DFT results

Compound & Case & Theory & Remark & Result \\
\hline
surface reaction Nb(CH₃O)* + H* → Nb* + CH₃OH* on the Si-terminated NbSi₂(101̄2) surface & - & optB88-vdW//rev-vdW-DF2 & the same calculation in rev-vdW-DF2 missed its lab check; a much lower path may exist & Ea relative to separately adsorbed reactants 2.47 eV \\
a regular Si-O bond near the interface of SiO2 on the polar faces of 4H-SiC & 1.7 Å into the amorphous SiO2 from interface 1, the Si face, (0001), of 4H-SiC against SiO2, total charge 0, reaction: Si-O + H2 → Si-H + H-O & r2SCAN + harmonic transition-state theory & one path at one site in one model; only H's modes are counted; no tunnelling; not checked against measurements & forward kinetic isotope effect, kH/kD, at 125 °C 1.5; forward kinetic isotope effect, kH/kD, at 400 °C 1.8; KIE (kH/kD) of the reverse reaction at 125 °C 3.3; KIE (kH/kD) of the reverse reaction at 400 °C 2.3 \\
near-interfacial H_i defect in an a-Al₂O₃/a-In₃GaZn₂O₈ stack & distance to interface 1 = 3.2 Å, in a-Al₂O₃, CN(O) = 1 at q = +1, CN(Al) = 2 and CN(Zn) = 1 at q = -1 & HSE06 hybrid DFT & one site in one model; one charge is only metastable; this method missed its lab check & thermodynamic transition level ε(+1/0) relative to the valence band maximum of amorphous In₃GaZn₂O₈ 5.49 eV; EC − Et (+1/0, a-In₃GaZn₂O₈) -3.23 eV; thermodynamic transition level ε(+1/0) relative to the valence band maximum of amorphous Al₂O₃ 5.48 eV; EC − Et (+1/0, a-Al₂O₃) -0.04 eV \\
amorphous HfO₂ surface with an OH density of 6.7 nm⁻² & reaction [C6H5N]H* + Hf(NMe2)4 → [C6H5N]Hf(NMe2)3* + HNMe2 (Hf(NMe2)4 = tetrakis(dimethylamido)hafnium) at a full inhibitor layer of aniline (bound by aniline + OH* → C6H6N* + H2O; 4.2 per nm²), A = 1.19 nm² per cell & rev-vdW-DF2//r2SCAN+rVV10 & not checked against measurements; one patch of a glass that a learned potential made & overall reaction energy, separated reactants to separated products 1.21 eV \\